Calculated properties

1. rock-salt YS in Fm-3m: r2SCAN+SOC + Boltzmann transport (remark: the same calculation in r2SCAN missed its lab check) phonon-limited resistivity at 295 K 23.7 μΩ cm, phonon-limited resistivity at 373 K 30.3 μΩ cm